Computed values

Crystal, Space group, Theory, Result
NiRh2O6, P42/mnm, r2SCAN+U, calculated E_gap 0.00 eV
hexagonal LiSrPO4, P63, HSE06, total magnetic moment per atom 0.00 μB/atom